Calculations on Cd3Hg3Se2Te4 (space group Cm) (+2.4% uniaxial strain along [010], other dimensions held) with PET-MAD-S 1.6 (machine-learned potential) yield a lowest optical phonon at the zone centre (negative if imaginary) of 23.18 cm⁻¹.

With PBEsol, we obtain for K2LiAs (space group R3m) a lowest optical phonon at the zone centre (negative if imaginary) of 101.3 cm⁻¹, a mean lattice thermal conductivity at 300 K of 1.008 W/(m K), a lattice thermal conductivity across the c axis at 300 K of 1.189 W/(m K), a lattice thermal conductivity along the c axis at 300 K of 0.646 W/(m K) and a mean lattice thermal conductivity at 300 K with a single isotope of each element of 1.014 W/(m K).